[r²SCAN+SOC] rhombohedral BaRhCu2 (R3m), (11-20) face, 6.4 Å thin film: electron work function = 3.06 eV
[HSE03] Y8FeGa2 (C2/m), (110) surface, 9.5 Å film: electron work function = 3.11 eV
[PBEsol] rhombohedral Hf2GaN (R3m), (11-20) face, 7.9 Å thin film: electron work function = 3.41 eV
[r2SCAN] MgAgBi, (110) film, about 12 Å thick: electron work function = 4.08 eV
[HSE06] Rh3CuZn2, (010) film, about 13 Å thick ({110} on the underlying cubic axes), with Au for the outermost Cu: electron work function = 5.15 eV
[HSE06] CuAl2-type Cr2B, (101) face, 8.1 Å thin film: electron work function = 4.21 eV; vs lab value: Cr2B (phase not stated): work function 2.58 eV (298 K)
[PBEsol] SrAgCu (P-6m2), (11-20) surface, 13.4 Å film: electron work function = 3.26 eV
[r2SCAN] hexagonal Ti4SbN2S (P-6m2), (11-20) face, 4.8 Å thin film: electron work function = 3.82 eV